DFT results

1. InAlN2(010) (Pmc21), 11.6 Å thick: PBE mean distance to the closest neighbouring atom 1.954 Å, film thickness measured between the outermost atomic centers 9.415 Å, shortest nearest-neighbor distance 1.894 Å
2. BAlAsBi (R3m), (11-20) surface, 3.9 Å film: PBEsol mean distance to the closest neighbouring atom 2.181 Å, film thickness measured between the outermost atomic centers 2.503 Å, shortest nearest-neighbor distance 2.010 Å
3. CdI2-type SnSe2, nanosheet, 1L: PBE+D3(BJ) mean distance to the closest neighbouring atom 2.728 Å, thickness between the outermost atoms 3.203 Å, a 3.825 Å
4. rutile MgF2(001) (P42/mnm), 7.7 Å thick: PBE mean distance to the closest neighbouring atom 1.935 Å, film thickness measured between the outermost atomic centers 6.240 Å, shortest nearest-neighbor distance 1.891 Å
5. NbWSe4 (Pmmn), nanosheet, 2 ML: PBE+D3(BJ) mean distance to the closest neighbouring atom 2.548 Å, thickness between the outermost atoms 9.783 Å, average interlayer spacing 6.327 Å
6. Ga2TeSe (R3m), nanosheet, 3 ML: r2SCAN+D3(BJ) mean distance to the closest neighbouring atom 2.496 Å, thickness between the outermost atoms 21.26 Å, average interlayer spacing 8.215 Å
7. ZnSiP2(11-20) (R3m), 5.7 Å thick: PBEsol mean distance to the closest neighbouring atom 2.231 Å, film thickness measured between the outermost atomic centers 4.466 Å, shortest nearest-neighbor distance 2.166 Å
8. beta-NaS(11-20) (P63/mmc), 8.9 Å thick: PBEsol mean distance to the closest neighbouring atom 2.452 Å, film thickness measured between the outermost atomic centers 6.718 Å, shortest nearest-neighbor distance 2.159 Å
9. Sr2Ag2AsPb (P-6m2), (11-20) surface, 9.4 Å film: PBE mean distance to the closest neighbouring atom 2.867 Å, film thickness measured between the outermost atomic centers 8.207 Å, shortest nearest-neighbor distance 2.595 Å
10. GeGaSbTe4 (R3m), nanosheet, 1L: rev-vdW-DF2 mean distance to the closest neighbouring atom 2.882 Å, thickness between the outermost atoms 10.78 Å, a 4.139 Å
11. NaSbTe2 (R-3m), (11-20) surface, 8.7 Å film: PBEsol mean distance to the closest neighbouring atom 2.901 Å, film thickness measured between the outermost atomic centers 6.624 Å, shortest nearest-neighbor distance 2.820 Å
12. TaVC2(110) (P4/mmm), 8.6 Å thick: PBEsol mean distance to the closest neighbouring atom 2.061 Å, film thickness measured between the outermost atomic centers 6.580 Å, shortest nearest-neighbor distance 1.929 Å
13. Ruddlesden–Popper LiLaTiO4(100), 7.5 Å thick: PBE mean distance to the closest neighbouring atom 2.002 Å, film thickness measured between the outermost atomic centers 6.422 Å, shortest nearest-neighbor distance 1.766 Å
14. L10 MnGa(101), 13.1 Å thick: PBE mean distance to the closest neighbouring atom 2.634 Å, film thickness measured between the outermost atomic centers 11.31 Å, shortest nearest-neighbor distance 2.625 Å
15. Ru2RhCo2 (R3m), (11-20) surface, 6.5 Å film: PBEsol mean distance to the closest neighbouring atom 2.447 Å, film thickness measured between the outermost atomic centers 5.149 Å, shortest nearest-neighbor distance 2.373 Å
16. RhCuAl4(100) (I422), 9.0 Å thick: PBE mean distance to the closest neighbouring atom 2.496 Å, film thickness measured between the outermost atomic centers 7.638 Å, shortest nearest-neighbor distance 2.455 Å
17. B3N2As (Imm2), (100) surface, 4.3 Å film: PBE mean distance to the closest neighbouring atom 1.612 Å, film thickness measured between the outermost atomic centers 3.742 Å, shortest nearest-neighbor distance 1.475 Å
18. KMgAs(11-20) (P63mc), 4.5 Å thick: PBEsol mean distance to the closest neighbouring atom 2.697 Å, film thickness measured between the outermost atomic centers 4.812 Å, shortest nearest-neighbor distance 2.476 Å
19. MnBi2Te4 (R-3m), nanosheet, 1L: PBE+D3(BJ) mean distance to the closest neighbouring atom 2.967 Å, thickness between the outermost atoms 10.85 Å, a 4.260 Å
20. TiMo(010) (Cmmm), 6.9 Å thick: r2SCAN mean distance to the closest neighbouring atom 2.666 Å, film thickness measured between the outermost atomic centers 4.665 Å, shortest nearest-neighbor distance 2.664 Å
21. MoGe2, (001)-cut slab, around 12 angstroms thick, outermost germanium swapped out for silicon: PBE mean distance to the closest neighbouring atom 2.608 Å, thickness between the outermost atoms 10.61 Å, dNN between a substituted site and the rest of the film 2.527 Å
22. GaAlN2(11-20) (P3m1), 9.4 Å thick: PBEsol mean distance to the closest neighbouring atom 1.865 Å, film thickness measured between the outermost atomic centers 7.980 Å, shortest nearest-neighbor distance 1.797 Å
23. NiSi (Pmmn), (010) surface, 8.2 Å film: PBEsol mean distance to the closest neighbouring atom 2.307 Å, film thickness measured between the outermost atomic centers 6.503 Å, shortest nearest-neighbor distance 2.267 Å
24. PtNiGe2 (Pmn21), (100) surface, 7.2 Å film: PBEsol mean distance to the closest neighbouring atom 2.383 Å, film thickness measured between the outermost atomic centers 5.625 Å, shortest nearest-neighbor distance 2.305 Å
25. CrSi (P213), (001) surface, 6.9 Å film: PBE (remark: doubtful) mean distance to the closest neighbouring atom 2.374 Å, film thickness measured between the outermost atomic centers 5.429 Å, shortest nearest-neighbor distance 2.337 Å
26. LaCuGe (P63/mmc), (11-20) surface, 8.6 Å film: PBEsol mean distance to the closest neighbouring atom 2.610 Å, film thickness measured between the outermost atomic centers 6.442 Å, shortest nearest-neighbor distance 2.382 Å
27. BSb (Fmm2), nanosheet, 3 ML: rev-vdW-DF2 (remark: doubtful: the cells may differ in a second way, such as a distortion that only some of them made, so their differences needn't come from the stated change) mean distance to the closest neighbouring atom 2.187 Å, thickness between the outermost atoms 7.184 Å, average interlayer spacing 3.335 Å
28. Pb2Bi2Te5(010) (Cm), 12.7 Å thick: PBEsol mean distance to the closest neighbouring atom 2.986 Å, film thickness measured between the outermost atomic centers 10.59 Å, shortest nearest-neighbor distance 2.906 Å
29. VNiP(110) (F-43m), 9.5 Å thick: PBEsol mean distance to the closest neighbouring atom 2.275 Å, film thickness measured between the outermost atomic centers 7.660 Å, shortest nearest-neighbor distance 2.212 Å
30. Si3C(11-20) (P3m1), 5.1 Å thick: PBE mean distance to the closest neighbouring atom 1.979 Å, film thickness measured between the outermost atomic centers 4.380 Å, shortest nearest-neighbor distance 1.804 Å
31. Al2NP(11-20) (P3m1), 15.7 Å thick: PBE mean distance to the closest neighbouring atom 2.003 Å, film thickness measured between the outermost atomic centers 15.09 Å, shortest nearest-neighbor distance 1.819 Å
32. TiNbO4 (Cmmm), (100) surface, 6.6 Å film: PBEsol mean distance to the closest neighbouring atom 1.896 Å, film thickness measured between the outermost atomic centers 6.225 Å, shortest nearest-neighbor distance 1.808 Å